Simulation summary

We ran r2SCAN on an O atom (bonded to 2 Ga and 1 Zn at 1.83 to 1.93 Å) in amorphous InGaZnO$_{4}$ with a low mass density of 5.53 g cm⁻³ (defect-free, quenched sample 3) (remark: such values missed their lab check; a learned potential made the glass) and found that its electric quadrupole coupling constant C_Q of the O-17 nucleus is 4.79 MHz and its quadrupolar asymmetry parameter η$_{Q}$ is 0.66.